Computed values

Cu2 S2 Se1 Zr1 (C2/m) by r²SCAN + SOC (remark: The undoped crystal's own electrons and holes change the coefficient by 10 μV/K or more up to 10¹⁸ per cm³ at 600 K and up to 10¹⁹ at 900 K, and the second set's often at heavier doping and lower temperature too. Those values hang on the gap, and on giving electrons and holes the same relaxation time. r2SCAN usually makes a gap too narrow. HSE06 gives these bands a gap of 1.23 eV) => undoped carriers of each sign (300 K) 4.5e+13 per cm³
orthorhombic BaSi2 (Pnma) by HSE06 + SOC => undoped carriers of each sign (600 K) 4.9e+14 per cm³, undoped carriers of each sign (900 K) 7.7e+16 per cm³
Au1 Ca1 P1 (P6_3/mmc) by HSE06 + SOC => undoped carriers of each sign (300 K) 9.4e+18 per cm³, undoped carriers of each sign (600 K) 2.6e+19 per cm³, undoped carriers of each sign (900 K) 5.6e+19 per cm³
orthorhombic SiP (Cmc2_1) by r²SCAN + SOC => undoped carriers of each sign (600 K) 1.4e+14 per cm³
Mg5 Sb4 Sr1 (P-3m1) by r²SCAN + SOC (remark: The undoped crystal's own electrons and holes change the coefficient by 10 μV/K or more up to 10¹⁸ per cm³ at 600 K and up to 10¹⁹ at 900 K, and the second set's often at heavier doping and lower temperature too. Those values hang on the gap, and on giving electrons and holes the same relaxation time. r2SCAN usually makes a gap too narrow. HSE06 gives these bands a gap of 0.71 eV) => undoped carriers of each sign (300 K) 3.9e+13 per cm³
S6 Sb3 Sc1 (P2_1/m) by HSE06 + SOC => undoped carriers of each sign (600 K) 1.7e+14 per cm³